First-principles data

When the (11-28) face of trigonal K2AgHgAsSe [#164] is calculated with r²SCAN+rVV10, the valence band maximum below the vacuum level is 3.90 eV. When monoclinic Sb2O5 (antimony(V) oxide) [#15] is calculated with r²SCANh, the calculated Eg^dir is 2.34 eV, the calculated Eg^SOC is 2.32 eV, the mass per unit volume is 6.74 g/cm³ and the energy above the lowest-energy combination of other phases is -129 meV atom⁻¹. In experiments on it, the density is 6.7 g/cm³. In experiments on Sb2O5 (phase not stated), the band gap is 3.0 eV (anodic passive film on the metal). When monoclinic SrCa2BiN3 [#12] is calculated with HSE06, the cell volume per atom is 21.4 Å³/atom. When Cu4O [C2/m] is calculated with r²SCAN, the formation energy per atom is -0.27 eV per atom. We ran r²SCAN on Co2Pd5AlS2 [I4/mmm] and found that its shear modulus is 43 GPa and its elastic modulus (E) is 118 GPa. We ran r²SCAN+DMFT at 600 K with J = 0.4 eV and a fixed double counting, paramagnetic on orthorhombic CoPd5Ge3 [#25] (j: 0.4, double counting: fixed, bands: r2scan, kelvin: 600) and found that its band gap of the paramagnetic state from DMFT is 0.0 eV, its maximum persistent local moment μ_loc (one Cartesian component, paramagnetic DMFT) is 0.81 μB and its largest single-axis instantaneous local moment from dynamical mean-field theory is 1.48 μB. When TiIn2C [Pmmn] is calculated with r²SCAN, the cell volume per atom is 18.2 Å³/atom. When BaIr2Al2 [I4/mmm] is calculated with r²SCAN, the mass per unit volume is 9.59 g/cm³, the energy above the lowest-energy combination of other phases is 188 meV atom⁻¹, the energy of cohesion is 5.34 eV per atom and the DOS(EF) is 0.48 per eV per atom. We ran r²SCAN on orthorhombic LiCa5CoPd3N2 [#25] and found that its cell volume per atom is 18.6 Å³/atom. When trigonal SrNi4Si [#143] is calculated with r²SCAN (remark: the magnetic order is undecided), the largest local moment is 0.78 μB, the saturation magnetic polarisation Js is 0.16 T and the absolute spin polarisation at the Fermi level is 36 %. We ran r²SCAN+DMFT at 600 K with a fixed double counting on tetragonal TiNbMn4SnSb [#123] (double counting: fixed, bands: r2scan, kelvin: 600) and found that its DMFT magnetic-ion character of the band-edge states (lesser of the two edge values, 0 if there is no gap or a broad band defines it) is 0.00 %. When the (10-14) face of rhombohedral Ti4Mo2Fe7 [#166] is calculated with r²SCAN, the surface formation energy is 2.61 J/m2. We ran r²SCAN on triclinic BaHgGe2O6 [#2] and found that its formation energy per atom is -1.89 eV per atom. When tetragonal Cu4AuPO4 [#129] is calculated with r²SCAN+rVV10, the mass per unit volume is 6.60 g/cm³, the energy above the lowest-energy combination of other phases is 251 meV atom⁻¹, the energy of cohesion is 4.40 eV per atom and the DOS(EF) is 0.40 per eV per atom. When monoclinic ZrSe2S [#11] (element: S) is calculated with r²SCAN, with a core hole, the mean S 2p3/2 core-level binding energy from core-hole calculations is 160.55 eV and the site-to-site spread in S 2p3/2 binding energy (max − min) is 0.00 eV. When the (102) face of monoclinic ZrP2O5F4 [#11] is calculated with r²SCAN+rVV10 (remark: perhaps lowered by a distortion), the surface formation energy is 0.14 J/m2. We ran r²SCAN on tetragonal Ga2SiN3 [#119] and found that its formation energy per atom is -0.44 eV per atom. When trigonal BiSc2AlTe5 [#156] is calculated with r²SCAN+rVV10, the cell volume per atom is 30.8 Å³/atom. When monoclinic PbTiO2 [#12] is calculated with r²SCAN+U+rVV10, the formation energy per atom is -2.43 eV per atom. When cubic Ti3NbCo8Al4 [#221] is calculated with PBEsol, the mass per unit volume is 6.95 g/cm³, the energy above the lowest-energy combination of other phases is 3 meV atom⁻¹ and the DOS(EF) is 0.44 per eV per atom. We ran r²SCAN+U on monoclinic Cu2NiCl6 [#12] and found that its cell volume per atom is 21.1 Å³/atom. When orthorhombic ScSbS3 [#62] is calculated with r²SCAN+rVV10, the cell volume per atom is 21.5 Å³/atom. We ran HSE06 on cubic CaCu3O4 [#223] and found that its calculated E_gap is 2.38 eV. When cubic Hf8CoPd9Sn8 [#216] is calculated with r²SCAN, the mass per unit volume is 10.86 g/cm³, the energy above the lowest-energy combination of other phases is 60 meV atom⁻¹, the energy of cohesion is 5.24 eV per atom and the DOS(EF) is 0.12 per eV per atom.